{"formula": "breakdown of CH3NCH already adsorbed on Al/Sc-terminated Al3Sc(111) into CH3N* and CH*", "xc": "r2SCAN+rVV10//rev-vdW-DF2", "remark": "not checked against measurements", "Δ_rE for separately adsorbed species [eV]": -0.79}
{"formula": "ligand-elimination step WH* + H* → W* + H2* on W(110)", "xc": "r2SCAN+rVV10//rev-vdW-DF2", "remark": "this method puts whole depositions too far uphill", "Δ_rE for separately adsorbed species [eV]": 0.85}
{"formula": "H-transfer step from adsorbed CH3CHCHCCH to the Mo(321) surface, CH3CHCHCCH* → CH3CCHCCH* + H*", "xc": "RPBE//rev-vdW-DF2", "remark": "not checked against measurements", "Δ_rE for separately adsorbed species [eV]": -0.76}
{"formula": "Al(CH3CH(CH2)CH3)Cl2* → Al(CH3CH(CH2)CH3)Cl* + Cl* on the Al-terminated RuAl(100) surface", "xc": "r2SCAN+rVV10//rev-vdW-DF2", "remark": "this method puts whole depositions too far uphill", "Δ_rE for separately adsorbed species [eV]": 0.63}
{"formula": "amorphous Si4O5N2", "case": "reaction Si-N + H2O → Si-OH + H-N of one molecule with one Si-N bond, at one 1.73 Å bond picked as typical, with the attacked Si bonded to 2 O and 2 N, and the leaving N to 3 Si at angles of 107° and 129° to the bond", "xc": "rev-vdW-DF2 on r2SCAN+rVV10 geometries", "remark": "the same calculation in r2SCAN+rVV10 missed its lab check on reaction energies; a learned potential made the glass; the attacked bond doesn't fully break", "ΔE_rxn (vs. free molecule + empty glass, negative = favourable) [eV]": 0.86}
{"formula": "a-SiO2 with a surface OH coverage of 4.1 per nm²", "case": "reaction [C4H10O2Si]H* + MoO2Cl2 → [C4H10O2Si]MoO2Cl* + HCl at a full inhibitor layer of butyltrihydroxysilane (bound by Si(nBu)(OH)3 + H* → SiC4H11O2* + H2O; 2.8 per nm²), less one molecule per cell,, 1.45 nm² of surface per supercell", "xc": "HSE06-D3(BJ)//r2SCAN+rVV10", "remark": "not checked against measurements; one patch of a glass that a learned potential made; the separated products may be too high; the slab has a lower form", "energy of the separated products relative to the separated reactants [eV]": -0.34}
{"formula": "decomposition of surface-bound CH into carbon and H adatoms on Cu(111)", "xc": "r2SCAN+rVV10//rev-vdW-DF2", "remark": "not checked against measurements", "Δ_rE for separately adsorbed species [eV]": 1.13}
{"formula": "reaction Al(hfac)* → Al* + hfac* on Rh(211)", "case": "hfac: hexafluoroacetylacetonate", "xc": "rev-vdW-DF2", "remark": "this method puts whole depositions too far uphill", "Δ_rE for separately adsorbed species [eV]": 1.06}
{"formula": "the reaction SiCl2CH3* → CH3* + SiCl2* on Si-terminated TiSi(210) (axes b < c < a)", "xc": "optB88-vdW//rev-vdW-DF2", "remark": "not checked against measurements", "Δ_rE for separately adsorbed species [eV]": 0.77}
{"formula": "bare TiN(100)", "case": "reaction Mo(cht)(CO)3 → C10H7MoO3* + H* (by C-H scission, with the H going to the surface's N; Mo(cht)(CO)3 = tricarbonyl(cycloheptatriene)molybdenum), 1.16 nm² cell", "xc": "optB88-vdW//r2SCAN+rVV10", "remark": "not checked against measurements", "energy change from isolated reactants to adsorbed products, surface annealed [eV]": -0.53}
{"formula": "Nb(110) with 3.3 F per nm² on its terrace", "case": "etch step *NbF3 + *F → NbF4(g) (the Nb is an adatom, and takes F from the terrace), 1.23 nm² cell", "xc": "RPBE//r2SCAN+rVV10", "remark": "not checked against measurements; the initial surface has a lower form; the product is barely a minimum", "reaction energy to the adsorbed products, before desorption [eV]": 0.28}
{"formula": "Si(111), with one H on each top Si atom", "case": "etch step (*Si)3SiF + HF(g) + H2O(g) → (*Si)2SiF2 + *SiH + H2O(g) (HF breaking the Si-Si back bond, with H2O as the proton's relay), 1.15 nm² cell", "xc": "r2SCAN+rVV10", "remark": "not checked against measurements; other bonds change too", "net reaction energy including product desorption, relative to the separated reactants [eV]": -0.63, "reaction energy from the separated reactants to the adsorbed products, before desorption [eV]": -0.84, "desorption energy (E_des) of the gas-phase product [eV]": 0.21}
{"formula": "β-Si3N4(0001), surface coverage 6.0 NH2 nm⁻² and 6.0 NH nm⁻²", "case": "reaction N-SiCl3* + N2H4 → N-SiCl2(NHNH2)* + HCl (co-reactant's ligand exchange; following N-H* + SiCl4 → N-SiCl3* + HCl; the grafted Si is bonded to one NH of the surface), slab model with a 1.50 nm² lateral cell", "xc": "ωB97M-V//r2SCAN+rVV10 with a CCSD(T) cluster correction", "remark": "not checked against measurements; other bonds change too", "overall reaction energy, from separated reactants to separated products [eV]": 0.26, "reaction energy from separated reactants to adsorbed products, before desorption [eV]": -0.76, "E_des of the gaseous product [eV]": 1.01}
{"formula": "a-HfO2 with a surface OH coverage of 6.7 per nm²", "case": "reaction Hf(NMe2)4 → HfC8H24N4(H)* (in which the surface's O-H bond parts, with what it took from the surface in brackets; Hf(NMe2)4 = tetrakis(dimethylamido)hafnium) at a full inhibitor layer of trichloro(propyl)silane (bound by Si(nPr)Cl3 + H* → SiC3H7Cl2* + HCl; 2.5 per nm²), less one molecule per cell,, 1.19 nm² of surface per supercell", "xc": "rev-vdW-DF2//r2SCAN+rVV10", "remark": "not checked against measurements; a product has no bond to the surface, and might desorb; one patch of a glass that a learned potential made", "ΔE, separated reactants → adsorbed products [eV]": -0.90}
{"formula": "reaction SiClOC(CH3)(CHC(CH3)(O))* → acac* + SiCl* on Ni/Si-terminated NiSi(010) (axes b < a < c)", "case": "acac: acetylacetonate", "xc": "RPBE//rev-vdW-DF2", "remark": "not checked against measurements", "Δ_rE for separately adsorbed species [eV]": -0.46}
{"formula": "CHCHCCHC* + O* → CCHCCHC* + OH* on Ni(111)", "xc": "r2SCAN+rVV10//rev-vdW-DF2", "remark": "not checked against measurements", "Δ_rE for separately adsorbed species [eV]": 0.23}
{"formula": "reaction cyclo[C(CH2CH3)CH2CH2CHCH]* → EtCpH* + H* on Co/Si-terminated CoSi2(110)", "case": "EtCpH: 1-ethylcyclopentadiene", "xc": "r2SCAN+rVV10//rev-vdW-DF2", "remark": "not checked against measurements", "Δ_rE for separately adsorbed species [eV]": -0.29}
{"formula": "dissociation of adsorbed TaCl2 into TaCl* and Cl* on Al-terminated Al3Ta(110)", "xc": "optB88-vdW//rev-vdW-DF2", "remark": "this method puts whole depositions too far uphill", "Δ_rE for separately adsorbed species [eV]": 0.38}
{"formula": "the reaction Ru(cyclo[CH2CHCHCHCHCH])(cymene)* → Ru(cymene)* + cyclo[CH2CHCHCHCHCH]* on Ru(10-15)", "case": "cymene: p-cymene", "xc": "optB88-vdW//rev-vdW-DF2", "remark": "this method puts whole depositions too far uphill", "Δ_rE for separately adsorbed species [eV]": -0.62}
{"formula": "fivefold-coordinated site on the α-AlF3 (01-12) surface", "case": "ligand transfer F* + SiHCl(CH3)2 → Cl* + SiHF(CH3)2, which hands Cl to a top Al atom (originally bonded to 5 F), periodic surface cell, 1.92 nm² in area", "xc": "RPBE//r2SCAN+rVV10", "remark": "not checked against measurements; the ligand ends on another atom", "net reaction energy including product desorption, relative to the separated reactants [eV]": 0.09, "desorption energy (E_des) of the gas-phase product [eV]": -0.21}
{"formula": "the reaction SiHBr2* → SiHBr* + Br* on Si-terminated C49-TiSi2(021) (axes a < c < b)", "xc": "optB88-vdW//rev-vdW-DF2", "remark": "not checked against measurements", "Δ_rE for separately adsorbed species [eV]": -0.53}
{"formula": "reaction CoCp2* → Co(cyclo[CCHCHCHCH])(Cp)* + H* on Co/Si-terminated CoSi(100)", "xc": "rev-vdW-DF2", "remark": "this method puts whole depositions too far uphill", "Δ_rE for separately adsorbed species [eV]": -1.28}
{"formula": "ZrO2 (amorphous)", "case": "reaction Zr-O + H2O → Zr-OH + H-O of one molecule with one Zr-O bond, one scissile bond of 1.99 Å selected for a low-lying transition state, with 6 O around the target Zr and 2 Zr around the leaving O, whose other bond is at 119° to it", "xc": "r2SCAN on r2SCAN+rVV10 geometries", "remark": "the same calculation in r2SCAN+rVV10 missed its lab check on reaction energies; a learned potential made the glass; other bonds change too; the search is unsure in glasses with a metal; the attacked bond doesn't fully break", "ΔE_rxn (vs. free molecule + empty glass, negative = favourable) [eV]": -0.33}
{"formula": "reaction OH* → H* + O* on Mo/Si-terminated tetragonal MoSi2(110)", "xc": "r2SCAN+rVV10//rev-vdW-DF2", "remark": "not checked against measurements", "Δ_rE for separately adsorbed species [eV]": -0.36}